First-principles data

vdW-DF3-opt2 gives PtZn8 (#139) a calculated band gap of 0.00 eV.
DFT-PBEsol predicts that β-KBH4 (100) (slab thickness = 11.6 Å) has an electron affinity of 1.04 eV.
DFT-HSE06 gives a neutral vacancy on the Sn sublattice (site 1 of 3) in BaSn5Te6 (#12) (calculated in a cell of 36 atoms) a calculated widest gap near the Fermi level of 0.853 eV and a calculated gap between filled and empty levels of 0.000 eV.
DFT-HSE06 gives substitutional Ag on the Pb site (7-fold site) in Pb3Zr2TiO9 (#8) (sublattice concentration 1/9) (remark: doubtful: it includes the strain energy of another functional's geometry) a substitution energy of 3.50 eV.
N12 gives a neutral vacancy on the Mo sublattice (site 3 of 3) in Ta6Mo5Co (#71) (calculated in a cell of 24 atoms) a density of states within about 0.4 eV of the Fermi level of 0.757 states/eV per atom.
PET-OMat-S (machine-learned potential) gives a neutral vacancy on the Ag sublattice in MgAgCu2 (#119) (32-atom simulation cell, with respect to the elemental phases) a formation energy of 0.93 eV.
DFT-r2SCAN predicts that substitutional Zn on the Al site in beta-Al2TiO5 (sublattice concentration 1/12) has a net spin moment of the cell of 1 μB and a largest spin moment on one atom of 0.251 μB.
BEEF-vdW gives a neutral Ca-on-Zr antisite in CaZrF6 (Cmme) (32-atom cell) (remark: doubtful: the cell's symmetry or starting geometry may have kept it from a lower structure) a largest spin moment on one atom of 0.246 μB.
DFT-PBEsol predicts that a neutral Zn self-interstitial in SrPd2Zn (#12) (calculated in a cell of 36 atoms) has a density of states within about 0.4 eV of the Fermi level of 0.339 states/eV per atom.
HSE12s gives Ca2LaIr (010) (#62) (slab thickness = 9.6 Å) a work function of 2.61 eV.
DFT-HSE06 predicts that substitutional Al on the Cd site in Mg4CdZnS6 (#10) (sublattice concentration 1/4) has a calculated widest gap near the Fermi level of 2.534 eV and a calculated gap between filled and empty levels of 0.000 eV.
DFT-r2SCAN gives Ta3WCo6 (P1) a volume of 12.9 Å³/atom.
MS-B86bl predicts that a neutral P vacancy (site 5 of 6) in GaAl4B3P8 (Cm) (32-atom cell, from the pure elements) (remark: doubtful: it includes the strain energy of another functional's geometry) has a formation energy of 2.20 eV.
DFT-r2SCAN gives Rb2CdSnCl6 (10-10) (#148) (slab thickness = 8.7 Å) a surface energy of 0.14 J/m2.
DFT-r2SCAN gives CaCdPH (11-20) (#186) (slab thickness = 10.5 Å) an ionization energy of 4.44 eV.
DD-PBE0 predicts that a neutral O vacancy (site 2 of 8) in CdZnGeO4 (Cm) (28-atom cell) has a calculated widest gap near the Fermi level of 3.020 eV and a calculated gap between filled and empty levels of 3.020 eV.